Relaxed structures from a DFT study of Ge at the (11-21)[1-100] symmetric tilt grain boundary in hcp Ru

They can include metastable forms and reference structures, such as a clean host or a free molecule. Learned potentials proposed many of the starting structures, and made any amorphous part.

A periodic cell (GeRu159), relaxed in r2SCAN with the first 28 atoms held:
160
Lattice="9.3673 0 0 -4.6836 8.9433 0 0 0 25.8807" pbc="T T T"
Ru 2.342 2.517 0
Ru 7.025 2.517 0
Ru 0 6.989 0
Ru 4.684 6.989 0
Ru 1.033 0.376 0.723
Ru 5.717 0.376 0.723
Ru -1.309 4.848 0.723
Ru 3.375 4.848 0.723
Ru 0.158 2.822 1.337
Ru 4.842 2.822 1.337
Ru -2.184 7.294 1.337
Ru 2.5 7.294 1.337
Ru 3.35 0.806 1.944
Ru 8.034 0.806 1.944
Ru 1.008 5.278 1.944
Ru 5.692 5.278 1.944
Ru 1.333 0.806 23.937
Ru 6.017 0.806 23.937
Ru -1.008 5.278 23.937
Ru 3.675 5.278 23.937
Ru -0.158 2.822 24.543
Ru 4.526 2.822 24.543
Ru -2.5 7.294 24.543
Ru 2.184 7.294 24.543
Ru 3.65 0.376 25.157
Ru 8.334 0.376 25.157
Ru 1.309 4.848 25.157
Ru 5.992 4.848 25.157
Ru 2.5 3.231 2.608
Ru 7.183 3.231 2.606
Ru 0.159 7.705 2.609
Ru 4.842 7.705 2.607
Ru 0.974 1.207 3.25
Ru 5.657 1.209 3.248
Ru -1.368 5.68 3.248
Ru 3.316 5.681 3.248
Ru 0.194 3.663 3.887
Ru 4.876 3.665 3.887
Ru -2.148 8.136 3.888
Ru 2.536 8.135 3.888
Ru 3.313 1.633 4.539
Ru 7.998 1.636 4.538
Ru 0.971 6.106 4.54
Ru 5.656 6.107 4.541
Ru 2.534 4.08 5.188
Ru 7.218 4.08 5.19
Ru 0.192 8.551 5.188
Ru 4.875 8.553 5.189
Ru 5.662 2.049 5.833
Ru 0.976 2.052 5.834
Ru -1.365 6.523 5.833
Ru 3.32 6.524 5.832
Ru 2.533 0.021 6.481
Ru 7.215 0.02 6.464
Ru 0.192 4.489 6.472
Ru 4.875 4.492 6.469
Ru 3.324 2.464 7.104
Ru 8.006 2.46 7.107
Ru 0.98 6.923 7.108
Ru 5.662 6.932 7.107
Ru 0.197 0.434 7.755
Ru 4.88 0.43 7.752
Ru -2.142 4.896 7.753
Ru 2.538 4.906 7.752
Ru 0.982 2.872 8.404
Ru 5.663 2.883 8.398
Ru -1.361 7.338 8.402
Ru 3.319 7.346 8.409
Ru 2.542 0.836 9.021
Ru 7.214 0.849 9.075
Ru 0.204 5.319 9.056
Ru 4.888 5.339 9.052
Ru -1.344 3.308 9.694
Ru 3.343 3.328 9.689
Ru -3.693 7.777 9.69
Ru 0.996 7.764 9.692
Ru 0.156 1.263 10.32
Ru 4.884 1.258 10.308
Ru -2.184 5.739 10.334
Ru 2.511 5.727 10.35
Ru 1.013 3.693 10.999
Ru 5.694 3.694 10.988
Ru -1.323 8.135 11.019
Ru 3.344 8.165 11.002
Ge 2.482 1.695 11.565
Ru 7.189 1.689 11.586
Ru 0.172 6.151 11.593
Ru 4.864 6.197 11.591
Ru -1.281 4.133 12.244
Ru 1.05 8.589 12.226
Ru 3.46 4.193 12.26
Ru -3.572 8.649 12.257
Ru 4.604 1.941 12.929
Ru -0.139 1.964 13.028
Ru -2.381 6.414 12.967
Ru 2.279 6.438 12.983
Ru 1.293 4.064 13.634
Ru 5.975 4.055 13.647
Ru -1.045 8.512 13.669
Ru 3.649 8.528 13.665
Ru 2.162 1.586 14.231
Ru 6.851 1.603 14.243
Ru -0.158 6.082 14.274
Ru 4.512 6.066 14.263
Ru -1.019 3.634 14.908
Ru 3.655 3.62 14.889
Ru -3.373 8.104 14.887
Ru 1.326 8.111 14.901
Ru 4.492 1.207 15.542
Ru -2.525 5.679 15.548
Ru 2.163 5.679 15.544
Ru -0.191 1.207 15.557
Ru 1.354 3.235 16.174
Ru 6.035 3.231 16.176
Ru -0.984 7.706 16.192
Ru 3.698 7.703 16.187
Ru 2.137 0.79 16.811
Ru 6.819 0.792 16.832
Ru -0.201 5.259 16.832
Ru 4.482 5.256 16.825
Ru -0.982 2.82 17.484
Ru 3.702 2.82 17.479
Ru -3.323 7.293 17.484
Ru 1.362 7.293 17.479
Ru 4.486 0.381 18.128
Ru 9.167 0.379 18.133
Ru -2.54 4.852 18.127
Ru 2.145 4.85 18.128
Ru 1.361 2.414 18.768
Ru 6.043 2.417 18.773
Ru -0.982 6.888 18.772
Ru 3.703 6.885 18.773
Ru 4.49 4.449 19.408
Ru -0.193 4.451 19.41
Ru -2.534 8.924 19.407
Ru 2.149 8.922 19.408
Ru -0.979 2.017 20.049
Ru 3.704 2.016 20.046
Ru -3.321 6.487 20.046
Ru 1.362 6.488 20.048
Ru 2.149 4.049 20.691
Ru 6.833 4.049 20.692
Ru -0.194 8.521 20.691
Ru 4.491 8.52 20.69
Ru 1.368 1.61 21.341
Ru 6.052 1.609 21.341
Ru -0.973 6.082 21.343
Ru 3.711 6.08 21.342
Ru -0.193 3.643 21.994
Ru 4.491 3.642 21.994
Ru -2.535 8.114 21.993
Ru 2.149 8.114 21.994
Ru 3.707 1.193 22.632
Ru 8.391 1.192 22.632
Ru 1.366 5.664 22.632
Ru 6.049 5.664 22.632
Ru 2.183 3.221 23.272
Ru 6.867 3.222 23.273
Ru -0.159 7.693 23.272
Ru 4.525 7.693 23.273

A periodic cell (GeRu159), relaxed in r2SCAN with the first 28 atoms held:
160
Lattice="9.3673 0 0 -4.6836 8.9433 0 0 0 25.8807" pbc="T T T"
Ru 2.342 2.517 0
Ru 7.025 2.517 0
Ru 0 6.989 0
Ru 4.684 6.989 0
Ru 1.033 0.376 0.723
Ru 5.717 0.376 0.723
Ru -1.309 4.848 0.723
Ru 3.375 4.848 0.723
Ru 0.158 2.822 1.337
Ru 4.842 2.822 1.337
Ru -2.184 7.294 1.337
Ru 2.5 7.294 1.337
Ru 3.35 0.806 1.944
Ru 8.034 0.806 1.944
Ru 1.008 5.278 1.944
Ru 5.692 5.278 1.944
Ru 1.333 0.806 23.937
Ru 6.017 0.806 23.937
Ru -1.008 5.278 23.937
Ru 3.675 5.278 23.937
Ru -0.158 2.822 24.543
Ru 4.526 2.822 24.543
Ru -2.5 7.294 24.543
Ru 2.184 7.294 24.543
Ru 3.65 0.376 25.157
Ru 8.334 0.376 25.157
Ru 1.309 4.848 25.157
Ru 5.992 4.848 25.157
Ru 2.493 3.224 2.607
Ru 7.177 3.226 2.607
Ru 0.151 7.696 2.607
Ru 4.835 7.697 2.607
Ru 0.967 1.198 3.249
Ru -1.376 5.668 3.25
Ru 3.308 5.668 3.248
Ru 5.65 1.198 3.251
Ru 0.181 3.649 3.887
Ru 4.865 3.651 3.885
Ru -2.16 8.122 3.885
Ru 2.523 8.122 3.886
Ru 3.3 1.618 4.541
Ru 7.984 1.619 4.539
Ru 0.958 6.09 4.54
Ru 5.643 6.091 4.539
Ru 2.516 4.06 5.188
Ru 7.202 4.056 5.189
Ru 0.175 8.529 5.189
Ru 4.857 8.532 5.19
Ru 0.958 2.029 5.833
Ru 5.64 2.026 5.831
Ru -1.383 6.499 5.833
Ru 3.299 6.5 5.835
Ru 0.17 4.466 6.47
Ru 4.852 4.464 6.469
Ru -2.173 8.939 6.469
Ru 2.511 8.94 6.471
Ru 3.297 2.431 7.103
Ru 7.98 2.433 7.124
Ru 0.955 6.9 7.109
Ru 5.64 6.902 7.104
Ru 0.172 0.398 7.749
Ru 4.851 0.391 7.752
Ru -2.174 4.876 7.751
Ru 2.511 4.87 7.755
Ru 0.946 2.841 8.403
Ru 5.632 2.839 8.396
Ru -1.393 7.314 8.406
Ru 3.29 7.309 8.405
Ru 4.853 5.289 9.042
Ru 2.51 0.81 9.06
Ru 7.193 0.803 9.057
Ru 0.17 5.28 9.05
Ru -1.388 3.25 9.668
Ru 3.309 3.261 9.716
Ru -3.732 7.74 9.689
Ru 0.952 7.728 9.693
Ru 0.14 1.228 10.333
Ru 4.819 1.214 10.32
Ru -2.214 5.715 10.338
Ru 2.477 5.71 10.337
Ru 5.614 3.627 10.945
Ru 0.992 3.646 10.975
Ru -1.356 8.106 11.017
Ru 3.337 8.121 11.004
Ru 2.482 1.633 11.62
Ru 7.156 1.634 11.649
Ru 0.151 6.106 11.607
Ru 4.839 6.097 11.598
Ge -1.24 4.083 12.233
Ru 3.362 4.093 12.221
Ru -3.675 8.563 12.211
Ru 1.016 8.558 12.211
Ru 4.679 1.94 12.926
Ru 0.01 1.961 12.929
Ru -2.353 6.459 12.948
Ru 2.334 6.434 12.961
Ru 6.022 4.077 13.582
Ru 1.363 4.103 13.698
Ru -1.011 8.572 13.678
Ru 3.664 8.559 13.672
Ru 2.2 1.654 14.291
Ru 6.892 1.657 14.286
Ru -0.124 6.137 14.279
Ru 4.559 6.12 14.265
Ru -0.981 3.676 14.894
Ru 3.703 3.675 14.876
Ru -3.337 8.139 14.886
Ru 1.347 8.153 14.894
Ru -0.141 1.248 15.546
Ru -2.486 5.718 15.538
Ru 4.542 1.254 15.554
Ru 2.2 5.728 15.56
Ru 1.391 3.277 16.191
Ru 6.074 3.277 16.174
Ru 3.731 7.746 16.189
Ru -0.956 7.753 16.191
Ru 2.167 0.825 16.831
Ru 6.852 0.826 16.832
Ru -0.171 5.304 16.832
Ru 4.516 5.292 16.822
Ru -0.95 2.861 17.466
Ru 3.735 2.858 17.483
Ru -3.295 7.324 17.475
Ru 1.389 7.327 17.482
Ru -0.172 0.412 18.13
Ru 4.511 0.414 18.133
Ru -2.515 4.884 18.125
Ru 2.171 4.883 18.134
Ru 1.385 2.444 18.776
Ru 6.068 2.446 18.769
Ru -0.959 6.915 18.776
Ru 3.727 6.915 18.775
Ru 2.17 0.002 19.411
Ru 6.854 0.005 19.411
Ru -0.172 4.473 19.411
Ru 4.513 4.476 19.412
Ru -0.961 2.038 20.047
Ru 3.723 2.039 20.047
Ru -3.302 6.51 20.046
Ru 1.38 6.511 20.048
Ru 2.165 4.069 20.693
Ru 6.849 4.068 20.69
Ru -0.178 8.54 20.694
Ru 4.507 8.539 20.691
Ru 1.381 1.626 21.34
Ru 6.065 1.627 21.341
Ru -0.961 6.097 21.342
Ru 3.723 6.098 21.342
Ru -0.184 3.656 21.995
Ru 4.5 3.655 21.994
Ru -2.526 8.127 21.994
Ru 2.158 8.127 21.995
Ru 3.716 1.202 22.633
Ru 8.4 1.202 22.631
Ru 1.374 5.674 22.633
Ru 6.057 5.674 22.632
Ru 2.188 3.227 23.274
Ru 6.871 3.227 23.273
Ru -0.155 7.699 23.274
Ru 4.529 7.698 23.274

A periodic cell (GeRu159), relaxed in r2SCAN with the first 28 atoms held:
160
Lattice="9.3673 0 0 -4.6836 8.9433 0 0 0 25.8807" pbc="T T T"
Ru 2.342 2.517 0
Ru 7.025 2.517 0
Ru 0 6.989 0
Ru 4.684 6.989 0
Ru 1.033 0.376 0.723
Ru 5.717 0.376 0.723
Ru -1.309 4.848 0.723
Ru 3.375 4.848 0.723
Ru 0.158 2.822 1.337
Ru 4.842 2.822 1.337
Ru -2.184 7.294 1.337
Ru 2.5 7.294 1.337
Ru 3.35 0.806 1.944
Ru 8.034 0.806 1.944
Ru 1.008 5.278 1.944
Ru 5.692 5.278 1.944
Ru 1.333 0.806 23.937
Ru 6.017 0.806 23.937
Ru -1.008 5.278 23.937
Ru 3.675 5.278 23.937
Ru -0.158 2.822 24.543
Ru 4.526 2.822 24.543
Ru -2.5 7.294 24.543
Ru 2.184 7.294 24.543
Ru 3.65 0.376 25.157
Ru 8.334 0.376 25.157
Ru 1.309 4.848 25.157
Ru 5.992 4.848 25.157
Ru 2.502 3.227 2.607
Ru 7.185 3.228 2.607
Ru 0.16 7.699 2.607
Ru 4.843 7.699 2.608
Ru 0.978 1.2 3.248
Ru 5.661 1.2 3.248
Ru -1.365 5.671 3.248
Ru 3.319 5.672 3.248
Ru 0.197 3.652 3.886
Ru 4.881 3.653 3.887
Ru -2.145 8.125 3.889
Ru 2.539 8.126 3.887
Ru 3.321 1.624 4.538
Ru 8.004 1.622 4.54
Ru 0.978 6.095 4.537
Ru 5.662 6.093 4.539
Ru 2.54 4.065 5.188
Ru 7.225 4.064 5.191
Ru 0.199 8.536 5.19
Ru 4.883 8.536 5.188
Ru 0.985 2.03 5.831
Ru 5.67 2.034 5.833
Ru -1.357 6.503 5.834
Ru 3.328 6.506 5.833
Ru 7.227 0.003 6.473
Ru 0.199 4.472 6.468
Ru 4.884 4.472 6.471
Ru -2.14 8.942 6.467
Ru 3.333 2.435 7.105
Ru 8.016 2.438 7.11
Ru 0.991 6.911 7.105
Ru 5.674 6.91 7.109
Ru 4.896 0.406 7.75
Ru 2.549 4.879 7.745
Ru 0.214 0.41 7.768
Ru -2.133 4.876 7.758
Ru 5.681 2.845 8.405
Ru 0.994 2.855 8.394
Ru -1.35 7.314 8.402
Ru 3.334 7.317 8.396
Ru 2.564 0.814 9.051
Ru 7.248 0.818 9.058
Ru 0.21 5.296 9.053
Ru 4.905 5.287 9.057
Ru -1.344 3.265 9.707
Ru 3.348 3.281 9.676
Ru -3.68 7.737 9.702
Ru 1.005 7.744 9.695
Ru 0.196 1.238 10.306
Ru 4.873 1.241 10.35
Ru -2.157 5.706 10.339
Ru 2.52 5.72 10.324
Ru 1.053 3.673 10.974
Ru 5.727 3.655 11.008
Ru -1.308 8.116 10.984
Ru 3.376 8.136 10.988
Ru 2.594 1.638 11.545
Ru 7.236 1.616 11.644
Ru 0.207 6.1 11.612
Ru 4.857 6.115 11.605
Ru -1.284 4.109 12.242
Ru 3.394 4.099 12.216
Ru -3.588 8.61 12.275
Ru 1.064 8.557 12.254
Ge -0.002 1.972 12.941
Ru 4.684 1.963 12.939
Ru -2.378 6.431 12.95
Ru 2.38 6.431 12.925
Ru 1.279 4.112 13.636
Ru -1.068 8.559 13.626
Ru 3.584 8.61 13.604
Ru 5.969 4.102 13.664
Ru 2.127 1.617 14.235
Ru 6.772 1.64 14.335
Ru -0.211 6.103 14.271
Ru 4.506 6.118 14.278
Ru -1.055 3.675 14.906
Ru 3.637 3.657 14.872
Ru -3.378 8.138 14.892
Ru 1.307 8.118 14.896
Ru 4.492 1.242 15.53
Ru 2.156 5.706 15.541
Ru -0.198 1.239 15.574
Ru -2.521 5.721 15.556
Ru 1.342 3.268 16.173
Ru 6.018 3.283 16.204
Ru -1.006 7.746 16.186
Ru 3.677 7.739 16.179
Ru 2.117 0.819 16.821
Ru 6.801 0.815 16.829
Ru -0.213 5.297 16.828
Ru 4.46 5.287 16.823
Ru 3.685 2.845 17.475
Ru -0.996 2.856 17.486
Ru -3.336 7.318 17.484
Ru 1.349 7.316 17.478
Ru -0.215 0.411 18.112
Ru 4.47 0.406 18.131
Ru -2.55 4.879 18.135
Ru 2.133 4.876 18.121
Ru 1.349 2.439 18.77
Ru 6.033 2.437 18.775
Ru -0.992 6.913 18.774
Ru 3.692 6.912 18.772
Ru 2.139 0.002 19.406
Ru -0.201 4.471 19.412
Ru 4.481 4.471 19.408
Ru 2.139 8.941 19.413
Ru -0.987 2.031 20.049
Ru 3.695 2.035 20.047
Ru -3.33 6.508 20.047
Ru 1.354 6.505 20.045
Ru 2.14 4.065 20.689
Ru 6.825 4.066 20.693
Ru -0.201 8.537 20.691
Ru 4.482 8.537 20.693
Ru 1.362 1.623 21.34
Ru 6.045 1.624 21.343
Ru -0.979 6.095 21.343
Ru 3.704 6.093 21.341
Ru -0.198 3.652 21.994
Ru 4.485 3.652 21.994
Ru -2.541 8.126 21.993
Ru 2.143 8.124 21.991
Ru 3.704 1.2 22.633
Ru 8.388 1.202 22.632
Ru 1.363 5.672 22.633
Ru 6.047 5.673 22.633
Ru 2.18 3.227 23.273
Ru 6.863 3.227 23.273
Ru -0.162 7.699 23.273
Ru 4.521 7.698 23.272

A periodic cell (GeRu159), relaxed in r2SCAN with the first 28 atoms held:
160
Lattice="9.3673 0 0 -4.6836 8.9433 0 0 0 25.8807" pbc="T T T"
Ru 2.342 2.517 0
Ru 7.025 2.517 0
Ru 0 6.989 0
Ru 4.684 6.989 0
Ru 1.033 0.376 0.723
Ru 5.717 0.376 0.723
Ru -1.309 4.848 0.723
Ru 3.375 4.848 0.723
Ru 0.158 2.822 1.337
Ru 4.842 2.822 1.337
Ru -2.184 7.294 1.337
Ru 2.5 7.294 1.337
Ru 3.35 0.806 1.944
Ru 8.034 0.806 1.944
Ru 1.008 5.278 1.944
Ru 5.692 5.278 1.944
Ru 1.333 0.806 23.937
Ru 6.017 0.806 23.937
Ru -1.008 5.278 23.937
Ru 3.675 5.278 23.937
Ru -0.158 2.822 24.543
Ru 4.526 2.822 24.543
Ru -2.5 7.294 24.543
Ru 2.184 7.294 24.543
Ru 3.65 0.376 25.157
Ru 8.334 0.376 25.157
Ru 1.309 4.848 25.157
Ru 5.992 4.848 25.157
Ru 2.498 3.238 2.607
Ru 7.182 3.239 2.605
Ru 0.155 7.712 2.605
Ru 4.84 7.711 2.606
Ru 0.968 1.219 3.249
Ru 5.651 1.218 3.25
Ru -1.373 5.691 3.249
Ru 3.31 5.689 3.249
Ru 0.188 3.675 3.884
Ru 4.871 3.678 3.885
Ru -2.155 8.15 3.888
Ru 2.53 8.149 3.888
Ru 3.306 1.655 4.54
Ru 7.989 1.653 4.538
Ru 0.964 6.125 4.535
Ru 5.648 6.125 4.538
Ru 2.527 4.102 5.191
Ru 7.208 4.1 5.191
Ru 0.182 8.575 5.187
Ru 4.866 8.572 5.187
Ru 0.966 2.075 5.841
Ru 5.653 2.074 5.828
Ru -1.376 6.549 5.835
Ru 3.308 6.544 5.838
Ru 7.205 0.041 6.47
Ru 2.521 0.051 6.471
Ru 0.176 4.523 6.461
Ru 4.863 4.517 6.466
Ru 3.309 2.495 7.113
Ru 7.992 2.491 7.11
Ru 0.969 6.966 7.096
Ru 5.647 6.955 7.102
Ru -2.161 4.942 7.748
Ru 0.18 0.458 7.75
Ru 4.867 0.462 7.756
Ru 2.524 4.935 7.755
Ru 0.968 2.901 8.369
Ru 5.654 2.908 8.423
Ru -1.385 7.4 8.404
Ru 3.302 7.38 8.413
Ru 0.179 5.392 9.027
Ru 2.529 0.893 9.067
Ru 7.201 0.88 9.061
Ru 4.868 5.364 9.051
Ru -1.386 3.339 9.669
Ru 3.339 3.347 9.682
Ru -3.699 7.821 9.673
Ru 0.971 7.807 9.693
Ru 0.143 1.278 10.347
Ru 4.835 1.308 10.345
Ru -2.191 5.792 10.342
Ru 2.491 5.781 10.358
Ge 0.994 3.751 10.916
Ru 5.699 3.741 10.978
Ru -1.351 8.245 11.014
Ru 3.337 8.205 11.002
Ru 7.2 1.724 11.579
Ru 2.435 1.821 11.623
Ru 4.856 6.237 11.566
Ru 0.115 6.256 11.575
Ru -3.616 8.627 12.24
Ru 1.07 8.635 12.24
Ru -1.186 4.141 12.255
Ru 3.607 4.205 12.366
Ru -0.079 1.881 13.01
Ru 4.62 1.919 12.992
Ru -2.396 6.413 12.969
Ru 2.272 6.418 12.964
Ru 1.346 3.957 13.579
Ru 6.005 4.005 13.617
Ru -1.002 8.477 13.686
Ru 3.663 8.475 13.682
Ru -0.14 5.994 14.241
Ru 2.201 1.542 14.259
Ru 6.867 1.556 14.258
Ru 4.526 6.009 14.257
Ru -0.979 3.582 14.896
Ru 3.695 3.584 14.909
Ru -3.349 8.056 14.897
Ru 1.331 8.053 14.894
Ru -2.505 5.632 15.529
Ru 2.172 5.63 15.524
Ru -0.167 1.158 15.564
Ru 4.521 1.162 15.564
Ru 1.374 3.189 16.165
Ru 6.065 3.193 16.183
Ru -0.967 7.655 16.183
Ru 3.714 7.653 16.19
Ru 2.158 0.75 16.837
Ru 6.842 0.75 16.83
Ru -0.184 5.217 16.826
Ru 4.499 5.215 16.831
Ru -0.964 2.784 17.484
Ru 3.721 2.782 17.493
Ru -3.306 7.254 17.478
Ru 1.377 7.252 17.475
Ru -0.181 0.344 18.13
Ru 4.503 0.342 18.131
Ru -2.523 4.821 18.127
Ru 2.16 4.817 18.123
Ru 1.373 2.388 18.767
Ru 6.059 2.386 18.769
Ru -0.968 6.854 18.772
Ru 3.716 6.855 18.774
Ru -0.18 4.423 19.407
Ru 4.504 4.424 19.41
Ru -2.522 8.895 19.408
Ru 2.162 8.894 19.408
Ru -0.968 1.992 20.047
Ru 3.716 1.991 20.047
Ru -3.31 6.464 20.047
Ru 1.373 6.463 20.046
Ru 2.159 4.028 20.69
Ru 6.842 4.027 20.691
Ru -0.183 8.498 20.693
Ru 4.501 8.499 20.694
Ru 1.376 1.592 21.343
Ru 6.06 1.592 21.342
Ru -0.966 6.063 21.342
Ru 3.718 6.064 21.342
Ru -0.186 3.628 21.994
Ru 4.498 3.627 21.995
Ru -2.527 8.1 21.994
Ru 2.155 8.1 21.995
Ru 3.712 1.182 22.632
Ru 8.395 1.182 22.631
Ru 1.37 5.653 22.631
Ru 6.053 5.653 22.631
Ru 2.188 3.214 23.272
Ru 6.871 3.214 23.272
Ru -0.154 7.685 23.272
Ru 4.53 7.686 23.272

A periodic cell (GeRu159), relaxed in r2SCAN with the first 28 atoms held:
160
Lattice="9.3673 0 0 -4.6836 8.9433 0 0 0 25.8807" pbc="T T T"
Ru 2.342 2.517 0
Ru 7.025 2.517 0
Ru 0 6.989 0
Ru 4.684 6.989 0
Ru 1.033 0.376 0.723
Ru 5.717 0.376 0.723
Ru -1.309 4.848 0.723
Ru 3.375 4.848 0.723
Ru 0.158 2.822 1.337
Ru 4.842 2.822 1.337
Ru -2.184 7.294 1.337
Ru 2.5 7.294 1.337
Ru 3.35 0.806 1.944
Ru 8.034 0.806 1.944
Ru 1.008 5.278 1.944
Ru 5.692 5.278 1.944
Ru 1.333 0.806 23.937
Ru 6.017 0.806 23.937
Ru -1.008 5.278 23.937
Ru 3.675 5.278 23.937
Ru -0.158 2.822 24.543
Ru 4.526 2.822 24.543
Ru -2.5 7.294 24.543
Ru 2.184 7.294 24.543
Ru 3.65 0.376 25.157
Ru 8.334 0.376 25.157
Ru 1.309 4.848 25.157
Ru 5.992 4.848 25.157
Ru 2.497 3.229 2.607
Ru 7.182 3.229 2.606
Ru 0.156 7.699 2.608
Ru 4.84 7.7 2.608
Ru 0.972 1.2 3.246
Ru 5.657 1.202 3.246
Ru -1.37 5.674 3.248
Ru 3.314 5.673 3.249
Ru 0.189 3.655 3.884
Ru 4.873 3.657 3.884
Ru -2.151 8.128 3.886
Ru 2.532 8.13 3.884
Ru 3.31 1.624 4.538
Ru 7.992 1.628 4.538
Ru 0.969 6.099 4.535
Ru 5.652 6.098 4.536
Ru 2.53 4.068 5.188
Ru 7.214 4.068 5.191
Ru 0.186 8.542 5.186
Ru 4.871 8.542 5.201
Ru 0.974 2.04 5.831
Ru 5.657 2.04 5.83
Ru -1.37 6.503 5.836
Ru 3.313 6.512 5.832
Ru 2.528 0.008 6.47
Ru 7.209 0.01 6.468
Ru 0.183 4.481 6.463
Ru 4.87 4.472 6.467
Ru 3.317 2.446 7.102
Ru 7.997 2.442 7.106
Ru 0.974 6.915 7.107
Ru 5.659 6.911 7.104
Ru 0.179 0.405 7.736
Ru 2.536 4.893 7.747
Ru 4.875 0.407 7.764
Ru -2.153 4.885 7.751
Ru 0.976 2.88 8.386
Ru 5.652 2.856 8.4
Ru -1.365 7.32 8.398
Ru 3.311 7.315 8.403
Ru 2.556 0.819 9.042
Ru 7.216 0.824 9.04
Ru 4.871 5.294 9.047
Ru 0.198 5.28 9.062
Ru -1.362 3.296 9.697
Ru 3.314 3.283 9.691
Ru -3.699 7.718 9.698
Ru 0.98 7.747 9.691
Ge 0.173 1.258 10.324
Ru 4.829 1.25 10.334
Ru -2.182 5.721 10.333
Ru 2.504 5.723 10.336
Ru 1.016 3.69 10.996
Ru 5.683 3.683 10.984
Ru -1.333 8.129 10.994
Ru 3.351 8.133 11.003
Ru 2.525 1.633 11.604
Ru 7.112 1.687 11.641
Ru 0.165 6.135 11.602
Ru 4.846 6.143 11.604
Ru -1.302 4.128 12.227
Ru 3.384 4.098 12.224
Ru -3.631 8.577 12.241
Ru 1.047 8.561 12.228
Ru 4.737 1.954 12.888
Ru 2.344 6.423 12.941
Ru -0.087 1.946 12.978
Ru -2.355 6.428 12.954
Ru 1.292 4.075 13.644
Ru 5.988 4.091 13.664
Ru 3.635 8.541 13.675
Ru -1.036 8.574 13.655
Ru 2.137 1.625 14.271
Ru 6.871 1.64 14.29
Ru -0.168 6.107 14.277
Ru 4.522 6.104 14.284
Ru 3.665 3.642 14.873
Ru -1.013 3.661 14.901
Ru -3.353 8.12 14.889
Ru 1.323 8.127 14.888
Ru -0.154 1.237 15.546
Ru 2.178 5.699 15.538
Ru 4.509 1.233 15.555
Ru -2.5 5.705 15.555
Ru 1.364 3.263 16.188
Ru 6.042 3.258 16.186
Ru -0.978 7.734 16.188
Ru 3.706 7.732 16.191
Ru 2.147 0.807 16.822
Ru 6.822 0.807 16.833
Ru -0.192 5.284 16.832
Ru 4.486 5.278 16.827
Ru -0.973 2.837 17.48
Ru 3.709 2.842 17.483
Ru -3.316 7.31 17.482
Ru 1.372 7.309 17.479
Ru -0.192 0.397 18.134
Ru 4.493 0.398 18.125
Ru -2.533 4.869 18.132
Ru 2.153 4.868 18.13
Ru 1.366 2.43 18.773
Ru 6.05 2.432 18.776
Ru -0.975 6.903 18.776
Ru 3.709 6.901 18.775
Ru -0.187 4.464 19.412
Ru 4.498 4.464 19.411
Ru -2.53 8.936 19.411
Ru 2.156 8.935 19.41
Ru -0.975 2.029 20.049
Ru 3.709 2.027 20.046
Ru -3.316 6.5 20.049
Ru 1.367 6.5 20.048
Ru 2.153 4.061 20.692
Ru 6.837 4.06 20.692
Ru -0.189 8.532 20.693
Ru 4.494 8.531 20.692
Ru 1.372 1.62 21.342
Ru 6.056 1.618 21.342
Ru -0.969 6.09 21.342
Ru 3.714 6.09 21.343
Ru -0.191 3.65 21.995
Ru 4.493 3.649 21.994
Ru -2.532 8.122 21.994
Ru 2.151 8.121 21.995
Ru 3.71 1.198 22.633
Ru 8.394 1.198 22.633
Ru 1.368 5.669 22.633
Ru 6.052 5.67 22.633
Ru 2.184 3.224 23.273
Ru 6.868 3.225 23.274
Ru -0.158 7.696 23.273
Ru 4.526 7.696 23.274
